{"compound": "HFeOSe", "space_group": "Pm", "system": "-2% biaxial strain in the (010) plane", "method": "r²SCAN", "net magnetization [μB per atom]": 0.06}